DFT results

With HSE, we obtain for RbTlFe2I8 (C2/m) a calculated least direct gap of 2.19 eV and a calculated band gap with spin-orbit coupling of 1.99 eV. With HSE, we obtain for Ti4SnO10 (P-1, triclinic) a calculated least direct gap of 3.45 eV, a calculated band gap with spin-orbit coupling of 3.45 eV and a calculated least direct gap with spin-orbit coupling of 3.45 eV. With HSE, we obtain for PdInIrO6 (P-31c, trigonal) a calculated least direct gap of 1.04 eV. With HSE, we obtain for La3Cr2CmV2O12 (Pmm2, orthorhombic) a calculated least direct gap of 2.48 eV and a calculated band gap with spin-orbit coupling of 2.44 eV.